First-principles data

When the gas-phase dissociation MoMeF4 → MoMeF3 + F is calculated with r2SCAN-D4//ωB97X-D3(BJ) (remark: not checked against measurements), the bond dissociation energy at 0 K is 4.38 eV.
We ran RPBE on r2SCAN+rVV10 geometries on Hf/1H-WS2 free-standing monolayer with a four-S vacancy cluster made of two adjacent empty columns (one Hf atom) (remark: not checked against measurements; leaving the opening costs more) and found that its barrier to pass through the sheet from where it lands is 3.57 eV.
When the reaction N2H4(g) → N2H3* + H* (dissociative adsorption; N2H3 goes to the Ga atom and H to the N atom) at two bonded surface atoms (bare Ga and bare N) on clean GaN (10-10) facet (1.32 nm² surface cell) is calculated with transition-state theory on HSE06-D3(BJ)//r2SCAN+rVV10 (remark: r2SCAN+rVV10 missed its lab check on barriers), the log10 of the rate constant of crossing the barrier in s⁻¹ (from the adsorbed state, 700 °C) is 10.3, the log10 of the rate constant of crossing the barrier in s⁻¹ (from the adsorbed state, 900 °C) is 10.8 and the log10 of the rate constant of crossing the barrier in s⁻¹ (from the adsorbed state, 1100 °C) is 11.2.
When potassium copper antimonide (KCu4Sb2) (space group R-3m) (r2SCAN-relaxed structure) is calculated with GGA-PBEsol, the product ρλ of resistivity and mean free path (constant mean free path, along a) is 14.8 ×10⁻¹⁶ Ω m², the product ρλ of resistivity and mean free path (constant mean free path, along c) is 1650 ×10⁻¹⁶ Ω m² and the product ρλ of resistivity and mean free path (constant mean free path, from the conductivity's mean over directions) is 22.1 ×10⁻¹⁶ Ω m².